First-principles data

## monoclinic InAlGa2N3P [Pm]
r2SCAN+rVV10 results
remark: doubtful: it includes the strain energy of another functional's geometry
formation energy from the elements: -0.5 eV/atom

## rhombohedral In2PSb [R-3m]
BLYP results
formation energy from the elements: 0.0 eV/atom

## ZrGeSi [F222]
LDA results
remark: doubtful: it includes the strain energy of another functional's geometry
formation energy from the elements: -0.6 eV/atom

## trigonal GaSc2H9 [P-3m1]
revPBE results
remark: doubtful: it includes the strain energy of another functional's geometry
formation energy from the elements: 0.0 eV/atom

## Co4HfVSi4 [Cmmm]
PBE results
formation energy from the elements: -0.5 eV/atom

## orthorhombic calcium titanium trioxide [Cmcm]
TPSS results
remark: doubtful: it includes the strain energy of another functional's geometry
formation energy from the elements: -3.2 eV/atom
experimental value: CaTiO3 (perovskite, orthorhombic, Pnma): formation enthalpy = -1661 kJ/mol (298 K)

## monoclinic CdHg4ZnS6 [Cm]
PET-OMat-S (machine-learned potential) results
formation energy from the elements: -0.3 eV/atom

## Cd3BiPAs2 [P-6m2]
PET-MAD-S 1.6 (machine-learned potential) results
formation energy from the elements: 0.1 eV/atom

## tetragonal diniobium pentoxide [I4/mmm]
PBEsol results
formation energy from the elements: -2.6 eV/atom
experimental value: Nb2O5 (phase not stated): formation enthalpy = -1905 kJ/mol (298 K)

## trigonal Al4Se3S [P3m1]
LDA results
formation energy from the elements: -0.8 eV/atom

## β′-TaRu, optimized from a Cmmm geometry
TPSS results
remark: doubtful: it includes the strain energy of another functional's geometry
formation energy from the elements: -0.3 eV/atom

## cubic TiTaMoAl [F-43m]
PBE results
formation energy from the elements: -0.2 eV/atom

## tetragonal dipalladium silicide [I4/mmm]
PW91 results
remark: doubtful: it includes the strain energy of another functional's geometry
formation energy from the elements: -0.6 eV/atom
experimental value: Pd2Si (P-62m): formation enthalpy = -0.828 eV/atom (298 K)

## tetragonal Yb2SnTiO6 [P4/mmm]
r²SCAN results
remark: doubtful: it includes the strain energy of another functional's geometry
formation energy from the elements: -3.1 eV/atom

## cubic CoNi3V8 [Pm-3m]
SevenNet-l3i5 (machine-learned potential) results
formation energy from the elements: 0.4 eV/atom

## Sr2HfPbO6 [Fm-3m]
PBEsol results
formation energy from the elements: -2.5 eV/atom